wurtzite AlN with Mg on 8.33% of the cation sites and Hf on 8.33% of the cation sites, (0001) film at -1% biaxial strain, one quasi-random Al40Mg4Hf4N48 cell, lowest unconstrained path found for polarization reversal in 48 formula units
functional: HSE06 on r2SCAN+rVV10 geometries
remark: not checked against measurements
switching barrier: 85.4 meV per formula unit

a-InZnO (In:Zn = 1:1), In atom (bonded to 7 O at 2.21 to 2.36 Å), non-defective cell, melt-quench realization 7
functional: r²SCAN
remark: such values missed their lab check, which had only other elements; a learned potential made the glass
quadrupole coupling C_Q of ¹¹⁵In: 126 MHz
field-gradient asymmetry η: 0.49

the reaction Rh(C2H4)2(Cp)* → Rh(cyclo[CCHCHCHCH])(C2H4)2* + H* on Al/Rh-terminated RhAl(110)
functional: harmonic transition-state theory on optB88-vdW//rev-vdW-DF2
remark: the same calculation in rev-vdW-DF2 missed its lab check on barriers; an adsorbate's ring lies on the surface, and has nearly left its metal
log10 of the backward rate constant in s⁻¹ (300 °C, per site at unit coverages): -0.7

zinc-blende GaAs, zinc–vacancy complex (Zn_Ga–V_As), spin-polarized, total moment 1 μB at charge state -1 and 0 μB at charge state -2
functional: DD-r2SCAN
remark: one charge is never the lowest (negative U)
mass-weighted displacement ΔQ between the charge states (-1/-2): 8.62 amu^½ Å
largest displacement of an atom between the charge states (-1/-2): 0.77 Å

adsorbed CH₃CHCH on the Si-terminated (111) surface of CoSi₂ at a preadsorbed Si coverage of 16.1 atoms nm⁻², slab area 1.12 × 10⁻¹⁴ cm² per cell
functional: rev-vdW-DF2
shortest bond from adsorbate C to surface Si: 1.86 Å
C-H bond length within the adsorbate: 1.10 Å
longest C-C bond length within the adsorbate: 1.49 Å

β-Si₃N₄(0001) terminated with 6.0 OH nm⁻² and 6.0 NH nm⁻², ordered monolayer of the silanetriol C7H10O3Si (O-H* + R-Si(OH)3 → O-Si(OH)2R* + H2O, R = benzyl), Γ = 4 molecules nm⁻², 2/cell
functional: r2SCAN+rVV10 on rev-vdW-DF2 geometries
remark: not checked against measurements; the silanes aren't cross-linked; the uncoated surface has a lower, rebuilt form
reaction energy per molecule (from the uncoated surface and the gas, negative if favourable): -0.87 eV

hydroxylated α-Al2O3(0001), with 15.3 bridging OH per nm², band of the O-H stretch of hydrogen-bonded OH bonded to two Al (the higher in wavenumber of 2 such; 2 modes per cell) at the reacting site after the step O-H* + MoOCl4 → O-MoOCl3* + HCl, 1.4 nm² cell
functional: PBEsol
remark: not checked against measurements; the product may have lower forms
infrared intensity (per cell, field normal to the surface): 82 km/mol

aqueous hydrolysis of the Si–O bond in the Zr silicate model cluster Si(OH)₃-OZr(OH)₃ with the assistance of H₃PO₄, microsolvated by 3 extra waters, 1 mol/L etchant, associative route
functional: r2SCAN-D4/SMD//B3LYP-D4
remark: this method missed its lab check; the metal has fewer neighbors than in many solids, so may react far more easily than its film; the metal may hold too few waters; forms with a further bridge, which can be much lower, were left out
log10 of the Eyring rate per bond in s⁻¹ (25 °C, 1 mol/L of etchant): -1.0

gadolinium-doped HfO₂, monoclinic P21/c polymorph, 12.5% cation-site substitution, 3.12% of O sites vacant as compensation, epitaxially strained to the (001) plane of the polar phase at -2% biaxial strain, in its own lowest-energy orientation, single Hf₂₈Gd₄O₆₂ SQS
functional: LDA
remark: not checked against measurements
energy relative to the polar Pca21 film: -1.1 meV per formula unit

a-InGaO (In:Ga = 3:1), O atom (bonded to 2 In and 1 Ga; 3.52 Å from the defect) at interstitial H (charge -1; as H on metal; nearest metals Ga at 1.6 Å, In at 2.4 Å, In at 3.1 Å, In at 3.3 Å and Ga at 3.6 Å)
functional: LAK on r2SCAN geometries
remark: such values missed their lab check; a learned potential made the glass; usually not the lowest form at this charge; includes a lasting rearrangement of the glass; the sign means little, as η is near 1
quadrupole coupling C_Q of ¹⁷O: -4.02 MHz

ferroelectric o-phase (Pca21) Hf₀.₅Zr₀.₅O₂ (111) layer between two grounded Ru (0001) contacts, 6 cation planes thick, ordered alloy, hcp Ru strained to fit the film, abrupt single-domain model, polarization counted from cubic fluorite, with Zn in place of all the outermost cations and 1 O removed for each outermost cation at its top interface, polarized away from the top interface, at the interface that the polarization points toward
functional: r2SCAN+rVV10
remark: not checked against measurements
areal density of contacts from the film's O to the electrode's Ru: 6.6 per nm²
shortest length of contacts from the film's O to the electrode's Ru: 2.05 Å
mean length of contacts from the film's O to the electrode's Ru: 2.09 Å
areal density of contacts from the film's Zr to the electrode's Ru: 17.7 per nm²
shortest length of contacts from the film's Zr to the electrode's Ru: 3.00 Å
mean length of contacts from the film's Zr to the electrode's Ru: 3.44 Å

chlorinated monoclinic HfO2(-111), with 9.2 Cl per nm², ligand transfer Cl* + H(Me2amd) → Me2amd* + HCl (Me2amd = N,N'-dimethylacetamidinate), which hands Me2amd to a top Hf atom (originally bonded to 4 O and 3 Cl), 1.31 nm² cell
functional: HSE06-D3(BJ)//r2SCAN+rVV10
remark: r2SCAN+rVV10 missed its lab check on barriers; a lower path may exist; a surface atom is also pulled from its site; includes the strain of a crowded layer; the saddle may be that of another motion
activation barrier (from the adsorbed state): 2.54 eV
transition-state energy (relative to the separated reactants): 1.98 eV